DFT results

[r2SCAN+rVV10] magnesium germanium nitride (010) [Pna2₁] on top of aluminum phosphide (110) [F4̄3m]: work of separation = 1.67 J/m², shortest distance across = 1.75 Å, interface dipole = -0.717 eV
[r2SCAN+rVV10] Fm-3m CoSi2(111) on P63/mmc BN(0001) (remark: this method failed a lab check: work of separation): work of separation = 0.372 J/m²